Calculated properties

Calculations on amorphous Sb40Se31Te29 with r²SCAN with HSE06's shift (remark: a learned potential made the glass) yield a refractive index (1550 nm) of 4.249.